Within r²SCAN, Li2BaAl2Ge2 in R-3m is found to have a 5p-projected electron count per Ba site in the occupied bands of 5.9, a mean energy of the filled barium 5p states measured from the Fermi level of -14.13 eV, a 3p-projected electron count per Al site in the occupied bands of 2.4, a mean energy of the filled aluminum 3p states measured from the Fermi level of -3.86 eV, a 4s-projected electron count per Ge site in the occupied bands of 1.4 and a mean energy of the filled germanium 4s states measured from the Fermi level of -8.82 eV.

Within r²SCAN, SrPd(PO4)2 in C2/c is found to have a first-order pressure coefficient of the electronic gap of 11.3 meV/GPa, a calculated dE_g/d ln V of -0.81 eV, a calculated volume deformation potential of the minimum direct band gap of -1.26 eV and an inverse volume compressibility of 72.0 GPa.

Pd4Pt3Ga in C2/m was studied in r²SCAN, where its ρλ along the worst axis equals 11.8 ×10⁻¹⁶ Ω m².

Within r²SCAN, Zr3PdZn3 in Imm2 is found to have a mean Bader basin volume V_Bader of Zr of 16.9 Å^3, a mean Bader basin volume V_Bader of Pd of 21.3 Å^3 and a mean Bader basin volume V_Bader of Zn of 18.4 Å^3.

AgZn4Ga3 in C2/m was studied in r²SCAN, where its average net Bader charge per Ag atom equals -0.31 e, its average net Bader charge per Zn atom equals 0.07 e and its average net Bader charge per Ga atom equals 0.01 e.

Yb2Te5O13 in P-1 was studied in r2SCAN+rVV10, where its net magnetic moment μ equals 0.00 μ_B/atom.

TiV2Ir9 in P4/mmm was studied in r²SCAN, where its optical dielectric constant (real part, 633 nm) equals 3.5 and its optical dielectric constant (imaginary part, 633 nm) equals 49.

CaMgAu2Zn2 in P-3m1 was studied in r²SCAN, where its hyperbolic bandwidth equals 0.00 eV and its average interband ε₂ between 800 and 2500 nm equals 22.